Computed values

We ran HSE06 on Ti3CrTe6 (space group R-3, #148) (remark: doubtful) and found that its maximum local spin moment is 3.712 μ_B.
We ran LDA+SOC on MnPdP (space group Pmmn, #59) (magnetic configuration: parallel) and found that its maximum local spin moment is 1.682 μ_B and its maximum magnitude of the site-projected orbital moment is 0.009 μ_B.